Computed values

ZrMo2Se8 (C2/m)
functional: r2SCAN+D3(BJ)
lowest optical phonon frequency at Γ (imaginary shown as negative): -78.81 1/cm

MgLu2Al7 (P-4m2)
functional: PET-OMat-S (machine-learned potential)
cell volume per atom: 20 Å3/atom

trigonal HfSiC2 (P3m1)
functional: DFT (r2SCAN)
hole effective mass mh* harmonically averaged over directions: 1.052 m_e

Pb4S2SeTe (I-4m2), at 1.5 GPa
functional: r2SCAN+SOC
cell volume per atom: 29 Å3/atom